Calculated properties

formula	symmetry	case	functional	remark	result
Zr₂PbMgS₆	Pmm2, #25	-1% biaxial strain in the (100) plane	GGA-PBEsol	doubtful: the cells may differ in a second way, such as a distortion that only some of them made, so their differences needn't come from the stated change	calculated minimum direct energy gap 1.655 eV
PtFeMn	P3m1, #156	-	SevenNet-0 (machine-learned potential)	not the ground state	mean atomic volume 12.6 Å3/atom
Al₃GaCdZnO₈	R3m, #160	-1.5% biaxial strain in the (0001) plane	r²SCAN	-	softest optical mode frequency at q = 0 (negative if unstable) 153.2 cm⁻¹
MoW	Cmmm, #65	-1% biaxial strain in the (100) plane	EAM (force field)	-	mean atomic volume 15.6 Å3/atom